Computed values

When the gas-phase dissociative electron attachment e⁻ + GaCl(OEt) → GaCl + OEt⁻ is calculated with CCSD(T)//ωB97X-D3(BJ) (remark: not checked against measurements), the thermochemical onset at 0 K is -0.14 eV.
We ran DFT (PBEsol) on the band of the C-O stretch of CO bonded to Mo (the higher in wavenumber of 2 such; one mode per cell) at the reacting site after the step Mo(CO)6 → Mo(CO)5* + CO on hydroxylated monoclinic HfO2(-111), with 2.3 terminal OH and 2.3 bridging OH per nm² (1.3 nm² cell) (remark: the product may have lower forms) and found that its mean bond distance of the stretching bonds is 1.153 angstrom.